Computed values

| formula | system | method | remark | As 3d core-electron binding energy shift (ΔCEBE) relative to the pristine lattice [eV] |
|---|---|---|---|---|
| cubic gallium arsenide | Ag_Ga defect, charge -2, atom: As with 3 Ga at 2.40 Å and 1 Ag at 2.51 Å, 2.5 Å from the defect | PBEsol ΔSCF on r²SCAN geometries | such values missed their lab check; one k-point can split like atoms by about 0.3 eV | -0.90 |